First-principles data

With r2SCAN+rVV10, we obtain for cubic CrN(100) grown on tetragonal Ba3In2O6(001) a W_sep of 1.28 J m⁻², a shortest interatomic distance across the interface of 2.01 Å and a dipole-induced potential shift at the interface of 1.17 eV.
Calculations on I41/a BaWO4(001) on Pnma BiCuS2(001) with r2SCAN+rVV10 yield a W_sep of 0.320 J m⁻², a shortest interatomic distance across the interface of 2.12 Å and a dipole-induced potential shift at the interface of -0.456 eV.
With r2SCAN+rVV10, we obtain for cubic Fe(100) grown on cubic ZnSe(100), coincidence cell 2 (remark: this method failed a lab check: work of separation) a W_sep of 1.88 J m⁻².
With r2SCAN+rVV10, we obtain for tetragonal Cs2HgO2(001) grown on cubic BaS(100) a W_sep of 0.624 J m⁻², a shortest interatomic distance across the interface of 2.82 Å and a dipole-induced potential shift at the interface of -2.58 eV.
Calculations on cubic Ir(111) grown on tetragonal Ba2ZnN2(110) with r2SCAN+rVV10 (remark: this method failed a lab check: work of separation) yield a W_sep of 1.94 J m⁻².
With r2SCAN+rVV10, we obtain for hexagonal WC(10-10) grown on orthorhombic LiC(101) (remark: this method failed a lab check: work of separation) a W_sep of 0.387 J m⁻².
With r2SCAN+rVV10, we obtain for monoclinic Nb6C5(110) grown on trigonal Ge2Sb2Te5(0001) (remark: this method failed a lab check: work of separation) a W_sep of 1.73 J m⁻².
With r2SCAN+rVV10, we obtain for cubic TaC(100) grown on rhombohedral NaHoS2(10-11) (remark: this method failed a lab check: work of separation) a W_sep of 0.569 J m⁻².
Calculations on monoclinic ScAl3N4(010) [wurtzite (11-20)] grown on rhombohedral Cr2O3(01-12) with r2SCAN+rVV10 yield a W_sep of 3.42 J m⁻², a shortest interatomic distance across the interface of 1.84 Å and a dipole-induced potential shift at the interface of -0.743 eV.
With r2SCAN+rVV10, we obtain for tetragonal Mo3B2(110) grown on cubic ZrMo2(110) a W_sep of 5.60 J m⁻², a shortest interatomic distance across the interface of 2.21 Å and a work function difference (Mo3B2 minus ZrMo2) of 1.23 eV.
Calculations on orthorhombic SrCaSn(001) grown on rhombohedral CaCO3(10-14) with r2SCAN+rVV10 yield a W_sep of 0.759 J m⁻², a shortest interatomic distance across the interface of 2.48 Å and a dipole-induced potential shift at the interface of 1.12 eV.
With r2SCAN+rVV10, we obtain for orthorhombic PtGe(101) grown on W(110) (Im-3m) a W_sep of 4.00 J m⁻², a shortest interatomic distance across the interface of 2.60 Å and a work function difference (PtGe minus W) of -0.0245 eV.
Calculations on hexagonal NbN(10-10) grown on rhombohedral CdCN2(11-20), coincidence cell 2 with r2SCAN+rVV10 (remark: this method failed a lab check: work of separation) yield a W_sep of 0.757 J m⁻².
With r2SCAN+rVV10, we obtain for Pm-3m CoAl(110) on Im-3m W(110) a W_sep of 5.17 J m⁻², a shortest interatomic distance across the interface of 2.55 Å and a work function difference (CoAl minus W) of 0.0426 eV.
Calculations on C2/m CuNbO3(110) on P63mc CdS(10-10) with r2SCAN+rVV10 yield a W_sep of 0.654 J m⁻², a shortest interatomic distance across the interface of 2.29 Å and a dipole-induced potential shift at the interface of -0.176 eV.
Calculations on cubic LuN(100) grown on cubic Ge(111) with r2SCAN+rVV10 yield a W_sep of 1.25 J m⁻², a shortest interatomic distance across the interface of 1.98 Å and a dipole-induced potential shift at the interface of -1.30 eV.
Calculations on monoclinic In2Ge2O7(010) grown on trigonal BaMg2Bi2(0001) with r2SCAN+rVV10 yield a W_sep of 1.94 J m⁻², a shortest interatomic distance across the interface of 1.92 Å and a dipole-induced potential shift at the interface of 0.348 eV.
Calculations on a Cu(001)/S-terminated 211 MAX-type Ti2SC(0001) stack with r2SCAN+rVV10 yield a W_sep of 2.08 J m⁻², a W_adh (upper limit 2 × metal surface energy) of 2.08 J m⁻², a contact angle θ of 88.4 degrees and an interface spacing of 1.99 Å.
Calculations on cubic Au(111) grown on rhombohedral KLaO2(0001) with r2SCAN+rVV10 (remark: this method failed a lab check: work of separation) yield a W_sep of 0.514 J m⁻².
Calculations on tetragonal Sn(110) grown on cubic ScPt(111), coincidence cell 3 with r2SCAN+rVV10 yield a W_sep of 2.51 J m⁻², a shortest interatomic distance across the interface of 2.77 Å and a work function difference (Sn minus ScPt) of 0.161 eV.
With r2SCAN+rVV10, we obtain for cubic Cu(100) grown on cubic LiBr(100) (remark: this method failed a lab check: work of separation) a W_sep of 0.457 J m⁻².
With r2SCAN+rVV10, we obtain for tetragonal ZrH2(101) grown on cubic TaN(100) a W_sep of 2.58 J m⁻², a shortest interatomic distance across the interface of 1.98 Å and a work function difference (ZrH2 minus TaN) of 0.494 eV.
Calculations on tetragonal CoSn2(110) grown on hexagonal Be(0001), coincidence cell 2 with r2SCAN+rVV10 yield a W_sep of 1.61 J m⁻², a shortest interatomic distance across the interface of 2.19 Å and a work function difference (CoSn2 minus Be) of -0.920 eV.
Calculations on a Cu(111)/Ta-terminated TaN(0001) (ε-TaN type) stack with r2SCAN+rVV10 yield a W_sep of 4.74 J m⁻², a W_adh (upper limit 2 × metal surface energy) of 3.71 J m⁻², a contact angle θ of 0 degrees and an interface spacing of 1.94 Å.
Calculations on Fm-3m VH2(111) on P6/mmm TiB2(0001) with r2SCAN+rVV10 yield a W_sep of 4.39 J m⁻², a shortest interatomic distance across the interface of 2.22 Å and a work function difference (VH2 minus TiB2) of -0.403 eV.
With r2SCAN+rVV10, we obtain for trigonal Te(10-10) grown on tetragonal ZnGeAs2(100) a W_sep of 0.625 J m⁻², a shortest interatomic distance across the interface of 2.58 Å and a dipole-induced potential shift at the interface of -0.0264 eV.
Calculations on cubic Ag(111) grown on cubic YPt3(111) with r2SCAN+rVV10 yield a W_sep of 2.86 J m⁻², a shortest interatomic distance across the interface of 2.85 Å and a work function difference (Ag minus YPt3) of 0.0670 eV.
Calculations on P63/mmc PdTe(10-10) on F-43m CdTe(110) with r2SCAN+rVV10 (remark: this method failed a lab check: work of separation) yield a W_sep of 0.275 J m⁻².
With r2SCAN+rVV10, we obtain for cubic Al(110) grown on cubic Na2S(110), coincidence cell 3 (remark: this method failed a lab check: work of separation) a W_sep of 0.623 J m⁻².
With r2SCAN+rVV10, we obtain for cubic CsPbCl3(110) grown on tetragonal SnO2(100) a W_sep of 0.680 J m⁻², a shortest interatomic distance across the interface of 2.46 Å and a dipole-induced potential shift at the interface of -1.06 eV.
Calculations on cubic KBr(100) grown on cubic NdN(100) with r2SCAN+rVV10 yield a W_sep of 0.309 J m⁻², a shortest interatomic distance across the interface of 3.28 Å and a dipole-induced potential shift at the interface of -0.473 eV.
With r2SCAN+rVV10, we obtain for cubic Rh(110) grown on cubic TiW(110) [bcc (110)], coincidence cell 2 a W_sep of 6.26 J m⁻², a shortest interatomic distance across the interface of 2.54 Å and a work function difference (Rh minus TiW) of 0.0761 eV.